hexagonal NiSe, (10-10)-oriented surface, d<sub>slab</sub> = 15.8 Å | r2SCAN+rVV10 | density of states within about 0.2 eV of the Fermi level 0.633 states/eV per atom
Heusler SnMgNi<sub>2</sub>, (110)-oriented surface, d<sub>slab</sub> = 8.6 Å | PBE | density of states within about 0.2 eV of the Fermi level 0.566 states/eV per atom
orthorhombic Sn<sub>2</sub>CuAg<sub>3</sub> (#71), (010)-oriented surface, d<sub>slab</sub> = 6.3 Å | r²SCAN (remark: doubtful) | density of states within about 0.2 eV of the Fermi level 0.375 states/eV per atom
monoclinic LaNdBr<sub>4</sub> (#12) | PBE+D3(BJ) (remark: doubtful) | density of states within about 0.2 eV of the Fermi level 0.665 states/eV per atom | spin polarisation near the Fermi level 70.89 %
orthorhombic NiCoGeSi (#26), (010)-oriented surface, d<sub>slab</sub> = 17.7 Å | PBEsol | density of states within about 0.2 eV of the Fermi level 0.377 states/eV per atom
rock-salt HfC (#225), (001)-oriented surface, d<sub>slab</sub> = 13.9 Å | WC+SOC | density of states within about 0.2 eV of the Fermi level 0.145 states/eV per atom
WNbSi4 (I41/amd), (001) surface, 16.0 Å film | PBEsol | density of states within about 0.2 eV of the Fermi level 0.377 states/eV per atom
orthorhombic NiCoB (#46), (010)-oriented surface, d<sub>slab</sub> = 7.4 Å | PBE | density of states within about 0.2 eV of the Fermi level 0.961 states/eV per atom | spin polarisation near the Fermi level -32.25 % | largest spin moment on one atom 1.391 μB
trigonal NbTi<sub>2</sub>CN<sub>2</sub> (#164), (10-10)-oriented surface, d<sub>slab</sub> = 10.6 Å | optB88-vdW | density of states within about 0.2 eV of the Fermi level 0.440 states/eV per atom
hexagonal SnFe<sub>3</sub> (#194), (0001)-oriented surface, d<sub>slab</sub> = 4.3 Å | PBEsol | density of states within about 0.2 eV of the Fermi level 1.128 states/eV per atom | spin polarisation near the Fermi level -69.52 % | largest spin moment on one atom 2.450 μB
cubic Ti (#225) | revPBE | density of states within about 0.2 eV of the Fermi level 1.726 states/eV per atom | mean Fermi velocity 3.342 10⁵ m/s
tetragonal AuHf<sub>2</sub> (#139), (001)-oriented surface, d<sub>slab</sub> = 11.5 Å | LDA | density of states within about 0.2 eV of the Fermi level 1.380 states/eV per atom
vacancy-ordered double perovskite WCs<sub>2</sub>Cl<sub>6</sub>, (110)-oriented surface, d<sub>slab</sub> = 7.2 Å | PBEsol | density of states within about 0.2 eV of the Fermi level 1.482 states/eV per atom
C14 YMg<sub>2</sub> (#194), (10-10)-oriented surface, d<sub>slab</sub> = 5.2 Å | r²SCAN | density of states within about 0.2 eV of the Fermi level 1.188 states/eV per atom
monoclinic ZrHf<sub>4</sub>C<sub>5</sub> (#12), (110)-oriented surface, d<sub>slab</sub> = 12.3 Å | PBE | density of states within about 0.2 eV of the Fermi level 0.188 states/eV per atom
tetragonal NbVO<sub>4</sub> (#109), (110)-oriented surface, d<sub>slab</sub> = 9.4 Å | WC | density of states within about 0.2 eV of the Fermi level 0.417 states/eV per atom | spin polarisation near the Fermi level 100 % | largest spin moment on one atom 1.753 μB
trigonal Al<sub>3</sub>CuPt (#156) | LDA | density of states within about 0.2 eV of the Fermi level 0.203 states/eV per atom
1T-Nb<sub>2</sub>CS<sub>2</sub> (#164) | rSCAN | density of states within about 0.2 eV of the Fermi level 0.271 states/eV per atom
orthorhombic ScGe (#63), (001)-oriented surface, d<sub>slab</sub> = 11.2 Å | PBEsol | density of states within about 0.2 eV of the Fermi level 0.547 states/eV per atom
CdNiSe2 (R3m), (11-20) surface, 6.1 Å film | PBEsol | density of states within about 0.2 eV of the Fermi level 0.813 states/eV per atom | spin polarisation near the Fermi level -21.79 % | largest spin moment on one atom 0.742 μB
tetragonal TaHfC<sub>2</sub> (#123) | PBE | density of states within about 0.2 eV of the Fermi level 0.265 states/eV per atom | mean Fermi velocity 8.086 10⁵ m/s
trigonal Al<sub>4</sub>Li<sub>5</sub> (#164), (11-20)-oriented surface, d<sub>slab</sub> = 6.7 Å | PBE+D3(BJ) | density of states within about 0.2 eV of the Fermi level 0.413 states/eV per atom
AlB2-type ZrB<sub>2</sub>, (11-20)-oriented surface, d<sub>slab</sub> = 4.7 Å | PBE (remark: doubtful: the k-mesh, or the interpolation on it, may be too coarse) | density of states within about 0.2 eV of the Fermi level 0.353 states/eV per atom
monoclinic NbTaSe<sub>3</sub> (#11), (010)-oriented surface, d<sub>slab</sub> = 6.9 Å | PBE | density of states within about 0.2 eV of the Fermi level 0.481 states/eV per atom
1T'-MoTe<sub>2</sub>, 2D slab, 1-layer slab | LDA (remark: doubtful) | density of states within about 0.2 eV of the Fermi level 0.254 states/eV per atom
fcc Rh, (111)-oriented surface, d<sub>slab</sub> = 4.4 Å | PBEsol | density of states within about 0.2 eV of the Fermi level 1.862 states/eV per atom
pseudobrookite-type Ti<sub>3</sub>O<sub>5</sub>, (001)-oriented surface, d<sub>slab</sub> = 14.9 Å | PBE | density of states within about 0.2 eV of the Fermi level 0.504 states/eV per atom | largest spin moment on one atom 0.010 μB
PtPd, (101) surface slab, ~11 Å slab cut parallel to the {111} planes of the cubic parent structure | RPBE | density of states within about 0.2 eV of the Fermi level 1.963 states/eV per atom
PtFe, (110) surface slab, thickness ≈ 11 Å, indexed as {100} in the underlying cubic cell, Si substituted for the outermost Fe | PBEsol | density of states within about 0.2 eV of the Fermi level 0.575 states/eV per atom | largest spin moment on one atom 2.893 μB
monoclinic Zr<sub>2</sub>Cu (#12), (110)-oriented surface, d<sub>slab</sub> = 9.0 Å | r2SCAN+D3(BJ)-ATM | density of states within about 0.2 eV of the Fermi level 1.045 states/eV per atom
rock-salt BiLu, (001)-oriented surface, d<sub>slab</sub> = 9.2 Å | PBEsol | density of states within about 0.2 eV of the Fermi level 0.164 states/eV per atom
MoP (P-6m2), (11-20) surface, 9.6 Å film | PBE | density of states within about 0.2 eV of the Fermi level 0.889 states/eV per atom